First-principles data

compound, symmetry, case, theory, remark, result, measured
TiMo2Se6 (titanium molybdenum selenide), -, "sheet, at the lattice parameters of TiMo2S6", DFT (PBE), -, density of states within about 0.2 eV of the Fermi level 0.374 states/eV per atom, -
PbSi4C3Ge2, No. 156, -, DFT (LDA), -, computed band gap 0.00 eV, -
NaLaZr2O6 (sodium lanthanum zirconium oxide), No. 121, -, DFT (PBE), -, hole mass (harmonic mean over directions) 1.274 m_e, -
HfPdSiP, No. 129, -, DFT (LDA), -, density of states within about 0.2 eV of the Fermi level 0.577 states/eV per atom, -
ordered Ge0.75Sn0.25, No. 115, -, PET-OMAD-S (machine-learned potential), -, volume 25.6 Å³ per atom, -
boron nitride, -, "sheet, uniaxially strained by +2.4% along a shortest lattice vector, transverse dimensions unchanged", HSEsol, -, ionization potential 6.73 eV, -
disilver sulfide, No. 63, initially P21/c, DFT (PBEsol), doubtful: it relaxed to a cell whose proportions differ from the given one's by over 8%, computed band gap 0.97 eV, "Ag2S (monoclinic, P21/c): band gap = 1.0 eV"
Zr2WHfSi4 (zirconium tungsten hafnium silicide), No. 6, -, DFT (PBEsol), -, density of states within about 0.2 eV of the Fermi level 0.504 states/eV per atom, -
ordered Ge0.5Si0.5SSe, No. 5, "C2 ordering, 67% unlike pairs", DFT (LDA), -, computed band gap 1.42 eV, -
ordered CsSnCl1.5Br1.5, No. 99, -, DFT (PBE), -, hole mass (harmonic mean over directions) 0.148 m_e, -
SrPbRu2O6 (strontium lead ruthenium oxide), No. 121, "biaxial ε∥ = -0.5%, (110) plane", DFT (PBEsol), -, "density of states within about 0.2 eV of the Fermi level 0.563 states/eV per atom; spin polarisation near the Fermi level -22.73 %; largest spin moment on one atom 0.788 μB; energy relative to the unstrained cell 0.733 meV/atom; mean in-plane stress, positive in tension -1.673 GPa", -
W-Ta compound W5Ta, No. 65, -, MACE-MPA-0 (machine-learned potential), -, volume 16.4 Å³ per atom, -